DFT results

| formula | system | theory | remark | +1/0 CTL with respect to the VBM of Si [eV] |
|---|---|---|---|---|
| O vacancy near the interface of HfO2/SiO2 on Si(001) (model 2) | located 4.6 Å into the amorphous HfO2 film from interface 3, the second SiO2/HfO2 interface, bonded to 3 Hf atoms | HISS | one site in one model; one charge is only metastable; not converged with the cell's size; the same calculation in HSE06 missed its lab check | 1.55 |